Calculated properties

| Formula | Space group | System | Theory | Remark | Result |
|---|---|---|---|---|---|
| (1 0 0)-oriented CdSbP surface | C2 | 6.6 Å thick film | DFT-r2SCAN | - | E_vac − E_CBM 4.4 eV |
| GaFe2Ti3 | P4/mmm | - | r²SCAN+rVV10 | - | near-Fermi-level density of states (DOS, window half-width ≈ 0.2 eV) 0.546 states/eV per atom |
| MgCu2SiSe3Te | Cm | (010) surface, 8.2 Å film | DFT-HSE06 | - | surface energy γ 0.4 J/m^2 |
| CuNb4Si | P4/mcc | platinum substitutional on copper, 1-in-4 replacement | rMS-RPBEl | doubtful: it includes the strain energy of another functional's geometry | substitutional energy -1.6 eV |
| (0 0 1)-oriented orthorhombic thulium manganite surface | - | 5.2 Å thick film | DFT-PBEsol | - | surface energy γ 1.3 J/m^2 |
| SnCsS3 | - | (110) surface slab, thickness ≈ 7 Å | DFT-PBEsol | - | cell length a 7.632 Å; unit-cell parameter b 11.44 Å; average nearest-neighbour interatomic distance 2.537 Å; thickness between the outermost atoms 6.071 Å |
| AlInSc2N4 | Pmm2 | carbon substitutional on nitrogen (site 1 of 8), with 6.25% carbon | TASK | - | net magnetic moment of the simulation cell (spin only) 0.919 Bohr magnetons; maximum local spin moment 0.284 Bohr magnetons |
| (1 1 0)-oriented Ga4Co5Mg surface | P4/mmm | 6.1 Å thick film | DFT-HSE06 | - | calculated band gap 0.0 eV |
| (1 1 0)-oriented Mo2WTa surface | P4/mmm | 9.0 Å thick film | DFT (LDA) | doubtful: it includes the strain energy of another functional's geometry | surface energy γ 3.4 J/m^2 |
| Ir5TiSc4 | P4/mmm | - | DFT-r2SCAN | - | volume per atom 16 Å³/atom |
| tantalum tetratelluride (TaTe4) | P4/mcc | tungsten substitutional on tantalum, 1-in-8 replacement | SG4 | - | calculated E_LUMO − E_HOMO 0.000 eV |
| Sn2Ir | Fm-3m | zirconium substitutional on iridium, 1-in-8 replacement | r²SCAN+SOC | - | near-Fermi-level density of states (DOS, window half-width ≈ 0.4 eV) 0.415 states/eV per atom |